DFT results

According to ωB97M-V/SMD//B3LYP-D4 with 12 explicit outer waters, [TiCl(OH)₄(H₂O)]⁻(aq) (octahedral, singlet) has a sum of IAO charges on the outer-shell water molecules of -0.23 e.
According to ωB97M-V/SMD//B3LYP-D4 with 12 explicit outer waters, the aqueous species Fe(C₂H₅N₄)(OH)(H₂O)₄³⁺ (octahedral, sextet, ligand bound by 1 ring N, protonated at ring N ×2; ligand, in any protonation state: 3-amino-1,2,4-triazole) has a sum of IAO charges on the outer-shell water molecules of 0.74 e.
At the ωB97M-V/SMD//B3LYP-D4 with 12 explicit outer waters level, aqueous [RuF(OH)3(H2O)2]⁻ (octahedral, doublet) shows a sum of IAO charges on the outer-shell water molecules of -0.42 e.
At the ωB97M-V/SMD//B3LYP-D4 with 12 explicit outer waters level, [CrCl(OH)(H₂O)₄]⁺ dissolved in water (octahedral, quartet) shows a sum of IAO charges on the outer-shell water molecules of 0.36 e.